First-principles data

tetragonal Na2H4BO4Cl (space group P4/nmm) was studied in evGW0@r²SCAN, where its calculated bandgap energy equals 8.45 eV.